SnSiO4 (P2) / PBEsol / hole mass (harmonic mean over directions): 5.299 m_e
CdZn₂Se₃ (#156) / PBE / hole mass (harmonic mean over directions): 0.252 m_e
HfZrO4 (P-4m2) / PW91 (remark: doubtful) / hole mass (harmonic mean over directions): 1.296 m_e
SrBaHf2O6 (Cmmm), on the lattice of SrBaTi2O6 / PBE (remark: doubtful) / hole mass (harmonic mean over directions): 1.174 m_e
Hf₃Si₃N₈ (#174) / PBE / hole mass (harmonic mean over directions): 2.957 m_e / shear modulus (Hill average): 43.98 GPa / Young's modulus (Hill average): 120.8 GPa / elastic constant C11: 222.7 GPa / elastic constant C12: 151.3 GPa
TaSbO₅ (#38), uniaxially strained by -1.6% along [010] / PBEsol / hole mass (harmonic mean over directions): 1.998 m_e / energy relative to the unstrained cell: 2.983 meV/atom / uniaxial stress, positive in tension: -4.101 GPa
Mg₃Ti₂O₇ (#36), (001)-plane biaxial strain: -1.2% / PBEsol / hole mass (harmonic mean over directions): 0.976 m_e / energy relative to the unstrained cell: 2.968 meV/atom / mean in-plane stress, positive in tension: -3.691 GPa
Ga₂Al₃BN₆ (#156) / revPBE / hole mass (harmonic mean over directions): 0.780 m_e
Li2TaNbO6 (R3), -0.75% biaxial strain in the (11-20) plane / PBEsol / hole mass (harmonic mean over directions): 2.173 m_e / energy relative to the unstrained cell: 1.166 meV/atom / mean in-plane stress, positive in tension: -2.119 GPa
Mo4SeTe7 (Pm) / rev-vdW-DF2 (remark: doubtful) / hole mass (harmonic mean over directions): 2.039 m_e
CaTi4P6O24 (R-3), +0.75% uniaxial strain along [0001] / PW91 (remark: doubtful) / hole mass (harmonic mean over directions): 5.774 m_e
YGa4AlN6 (P3m1) / PBE / hole mass (harmonic mean over directions): 0.610 m_e
Pb₃ZrTi₂O₉ (#25), (100)-plane biaxial strain: -2% / r2SCAN / hole mass (harmonic mean over directions): 0.502 m_e / energy relative to the unstrained cell: 7.096 meV/atom / mean in-plane stress, positive in tension: -4.144 GPa
HfTiO4 (Pmmn), at 10 GPa / PBE (remark: doubtful) / hole mass (harmonic mean over directions): 1.108 m_e
CsLiMoS₄ (#216) / r2SCAN / hole mass (harmonic mean over directions): 1.250 m_e
Mg₅Zn₂S₇ (#71) / r2SCAN (remark: doubtful) / hole mass (harmonic mean over directions): 0.635 m_e
PbGe₄STe₄ (#160) / rVV10 / hole mass (harmonic mean over directions): 0.337 m_e
HfZr₃O₈ (#115) / PBE (remark: doubtful) / hole mass (harmonic mean over directions): 1.601 m_e
Cd₂MgZnSe₄ (#17) / PBE+D3 / hole mass (harmonic mean over directions): 0.288 m_e
GaAl₃P₃As (#8), (001)-plane biaxial strain: +1% / PBEsol+D3(BJ) / hole mass (harmonic mean over directions): 0.265 m_e
rutile HfO2 (P42/mnm) / LDA / hole mass (harmonic mean over directions): 2.198 m_e
BaSrZr2O6 (Pmm2), +1.5% biaxial strain in the (001) plane / PBEsol (remark: doubtful) / hole mass (harmonic mean over directions): 1.278 m_e
CuInPI (I212121) / revPBE (remark: doubtful: the differences between the cells may be largely numerical noise or rounding) / hole mass (harmonic mean over directions): 0.228 m_e
Ga₆AlP₂As₅ (#160), uniaxially strained by +2% along [0001], zero transverse strain / LDA / hole mass (harmonic mean over directions): 0.109 m_e